Simulation summary

PBE predicts that the (010) surface of Ta2VC3 (Immm) (4.4 Å film) has a work function Φ of 3.28 eV. PBEsol gives a (101)-oriented MoNi surface (P4/mmm) (6.4 Å thin film) a work function Φ of 5.03 eV. r2SCAN predicts that a (11-20)-oriented AlCu surface (P-6m2) (8.3 Å thin film) has a work function Φ of 4.19 eV. PBEsol predicts that the (100) surface of YNi2Si2 (I4/mmm) (3.9 Å film) has a work function Φ of 4.32 eV. r2SCAN predicts that a (100)-oriented TiW2 surface (Fmmm) (7.8 Å thin film) has a work function Φ of 4.01 eV. PBEsol predicts that a slab cut parallel to the (100) plane of Ag3Sn (~7 Å thick, outermost Ag replaced by Ni) has a work function Φ of 4.55 eV. PBE predicts that phosphorus replacing sulfur (PS) (next to 1 Nb and 2 W) in a sheet of NbWS4 (12.5% P substitution) (remark: doubtful) has a work function Φ of 5.81 eV. PBEsol gives the (001) surface of Al2Cu (P2/m) (6.5 Å film) a work function Φ of 4.36 eV. PBEsol predicts that niobium replacing hafnium (NbHf) (next to 2 S, 2 Se and 2 Te) in a sheet of ordered HfS0.5SeTe0.5 (8.33% Nb substitution) (remark: doubtful) has a work function Φ of 4.91 eV. PBE predicts that a (110)-oriented B2 MgAu surface (11.5 Å thin film) has a work function Φ of 4.10 eV. As measured, MnTe (P63/mmc) has a work function of 5.14 eV (film, UPS). LDA gives a (10-10)-oriented hexagonal manganese telluride surface (7.3 Å thin film) (remark: not the ground state) a work function Φ of 4.82 eV. PBE predicts that a (11-20)-oriented manganese bismuth surface (P6_3/mmc) (4.3 Å thin film) has a work function Φ of 4.18 eV. PBE gives a (110)-oriented CsCl-type PdAl surface (8.7 Å thin film) a work function Φ of 4.76 eV. r2SCAN gives a (001)-oriented MoPt2-type VPt2 surface (12.6 Å thin film) a work function Φ of 5.25 eV. LDA gives a (001)-oriented cobalt monoboride surface (Pnma) (5.8 Å thin film) a work function Φ of 5.30 eV. In the lab, CoSi2 (Fm-3m) shows a work function of 4.4 eV (approximate mid-value of reported values). PBEsol predicts that the (111) surface of fluorite-type CoSi2 (Fm-3m) (9.2 Å film) has a work function Φ of 5.19 eV. PBE gives a (11-20)-oriented Ni2Al5 surface (R-3m) (5.7 Å thin film) a work function Φ of 4.27 eV. PBEsol predicts that a (110)-oriented thorium disilicide surface (I4_1/amd) (5.8 Å thin film) has a work function Φ of 3.74 eV. PW91 predicts that a (11-20) film of TaB2 (about 9 Å thick, with Nb for the outermost Ta) has a work function Φ of 4.66 eV. PBE predicts that a (11-20)-oriented ordered Hf0.75Zr0.25N surface (R-3m) (6.4 Å thin film) has a work function Φ of 3.45 eV. PBE gives a (11-20)-oriented PtCoOSe surface (R3m) (6.1 Å thin film) a work function Φ of 4.92 eV. PBE+D3(BJ) gives an atomically thin sheet of ReWS4 (Pm) (N = 2 layers) a work function Φ of 4.30 eV. PBE gives a neutral Mo vacancy in a sheet of WMoSe4 (36-atom cell) (remark: doubtful) a work function Φ of 4.82 eV. LDA predicts that a (010)-oriented MoW5 surface (Cmmm) (20.2 Å thin film) has a work function Φ of 4.71 eV. PBEsol predicts that a neutral selenium-on-titanium antisite (SeTi) in a sheet of titanium diselenide (simulation box of 36 atoms) (remark: doubtful) has a work function Φ of 5.23 eV. WC predicts that a slab cut parallel to the (110) plane of PtFe (~8 Å thick, outermost Fe replaced by Co) has a work function Φ of 4.90 eV. LDA predicts that an atomically thin sheet of TiSn2S4Se2 (C2/m) (N = 2 layers) has a work function Φ of 6.02 eV. PBEsol predicts that a (100)-oriented niobium diphosphide surface (C2/m) (7.7 Å thin film) has a work function Φ of 3.83 eV. PBE gives a (100)-oriented W2CoB2 surface (Immm) (4.7 Å thin film) a work function Φ of 4.61 eV. r2SCAN gives the (010) surface of Pt4GeSi (C2/m) (6.0 Å film) a work function Φ of 5.02 eV. PBEsol predicts that a slab cut parallel to the (11-20) plane of hafnium (~10 Å thick, outermost Hf replaced by Nb) has a work function Φ of 4.00 eV. PBE gives a slab cut parallel to the (110) plane of titanium monosilicide (~7 Å thick, outermost Si replaced by N) a work function Φ of 3.41 eV.